First-principles data

ZnInGaO$_{4}$ (R3m), substitutional niobium impurity at the gallium site (NbGa), ordered model, charge +2, no free-carrier scattering, 1e20 defects/cm³, averaged over directions
functional: PBEsol (partly with r2SCAN force constants) + T-matrix and Boltzmann transport
remark: the same calculation in r2SCAN missed its lab check on dopants that give free carriers; the defect's scattering is probably a little low; the real, disordered material conducts heat much less well; probably a little high, from the phonon mesh
relative lowering of the 300 K lattice thermal conductivity: 11 %
defect contribution to the thermal resistivity at 300 K: 5.1 m K/kW

clean (0001) surface of ruthenium, band of the symmetric C-H stretch of CH3 bonded to C (one mode per cell) at the reacting site after the step EtSH → SEt* + H* (EtSH dissociates at a bond to H), 1.0 nm² cell
functional: rev-vdW-DF2
remark: such values missed their lab check in r2SCAN+rVV10; the product may have lower forms
harmonic normal-mode frequency: 2933 cm-1